First-principles data

When ScZrGa2 in Pmmm, orthorhombic is calculated with r2SCAN, the density of states within about 0.2 eV of the Fermi level is 0.739 states/eV per atom and the mean Fermi velocity is 3.719 10⁵ m/s.
We ran PBE on a 2D sheet of NbSnS4 in C2/m, monoclinic (1 layer) and found that its density of states within about 0.2 eV of the Fermi level is 0.455 states/eV per atom.
When the YB4(100) surface in P4/mbm, tetragonal (14.0 Å film) is calculated with PBE+D2, the density of states within about 0.2 eV of the Fermi level is 0.211 states/eV per atom.
We ran PBEsol on the Cr(001) surface in Im-3m, cubic (9.8 Å film) (remark: doubtful) and found that its density of states within about 0.2 eV of the Fermi level is 0.620 states/eV per atom, its spin polarisation near the Fermi level is 23.65 % and its largest spin moment on one atom is 2.213 μB.
We ran PBE on a (0001) film of Ti (about 9 Å thick, with Nb for the outermost Ti) and found that its density of states within about 0.2 eV of the Fermi level is 1.894 states/eV per atom.
We ran LDA on the D0a NbNi3(100) surface (8.4 Å film) and found that its density of states within about 0.2 eV of the Fermi level is 0.724 states/eV per atom.
When the TiRuGe(001) surface in P4/nmm, tetragonal (12.1 Å film) is calculated with PBE, the density of states within about 0.2 eV of the Fermi level is 0.472 states/eV per atom.
When the MgPb(100) surface in Pmma, orthorhombic (8.0 Å film) is calculated with r2SCAN (remark: doubtful), the density of states within about 0.2 eV of the Fermi level is 0.599 states/eV per atom.
We ran PBE+D3(BJ) on InGaPSb in R3m, rhombohedral and found that its density of states within about 0.2 eV of the Fermi level is 0.137 states/eV per atom.
We ran optB86b-vdW on the cubic PdSe2(001) surface (12.5 Å film) and found that its density of states within about 0.2 eV of the Fermi level is 0.428 states/eV per atom.
When the (001) surface of Ta in Im-3m (8.2 Å film) is calculated with PBEsol, the density of states within about 0.2 eV of the Fermi level is 0.794 states/eV per atom.
When the RuCoSi4(110) surface in C2/m, monoclinic (10.7 Å film) is calculated with PBE, the density of states within about 0.2 eV of the Fermi level is 0.408 states/eV per atom.
When RuPt in P-6m2, hexagonal is calculated with r2SCAN+rVV10, the density of states within about 0.2 eV of the Fermi level is 1.329 states/eV per atom and the mean Fermi velocity is 3.695 10⁵ m/s.
When the (110) surface of RuNiAl2 in P4/mmm (8.4 Å film) is calculated with LDA, the density of states within about 0.2 eV of the Fermi level is 0.539 states/eV per atom.
When ZrHfC2 in R-3m, rhombohedral is calculated with r2SCAN, the density of states within about 0.2 eV of the Fermi level is 0.127 states/eV per atom.
We ran PBE on the AuSbTe2(11-20) surface in R3m, rhombohedral (8.3 Å film) and found that its density of states within about 0.2 eV of the Fermi level is 0.570 states/eV per atom.
When the Na2CdSi(110) surface in F-43m, cubic (7.4 Å film) is calculated with r2SCAN (remark: doubtful), the density of states within about 0.2 eV of the Fermi level is 0.133 states/eV per atom.
When the CoNiCu(010) surface in Imm2, orthorhombic (9.0 Å film) is calculated with PBE, the density of states within about 0.2 eV of the Fermi level is 1.220 states/eV per atom, the spin polarisation near the Fermi level is -75.96 % and the largest spin moment on one atom is 1.936 μB.
When CoNiSi2 in Pmn21, orthorhombic is calculated with PBEsol, the density of states within about 0.2 eV of the Fermi level is 0.315 states/eV per atom.
When the NbMoN2(11-20) surface in P-6m2, hexagonal (4.3 Å film) is calculated with r2SCAN, the density of states within about 0.2 eV of the Fermi level is 0.546 states/eV per atom.
When the fcc Ag(001) surface (4.0 Å film) is calculated with SCC-DFTB (tight binding), the density of states within about 0.2 eV of the Fermi level is 0.376 states/eV per atom.
We ran r2SCAN on the W2MoGeSi5(010) surface in Cm, monoclinic (9.1 Å film) and found that its density of states within about 0.2 eV of the Fermi level is 0.471 states/eV per atom.
When the La2ScFeO6(11-20) surface in P-6m2, hexagonal (5.7 Å film) is calculated with PBE (remark: not the ground state), the density of states within about 0.2 eV of the Fermi level is 0.211 states/eV per atom, the spin polarisation near the Fermi level is -99.35 % and the largest spin moment on one atom is 3.212 μB.
When Ge3C in R3m, rhombohedral is calculated with PBE, the density of states within about 0.2 eV of the Fermi level is 0.139 states/eV per atom.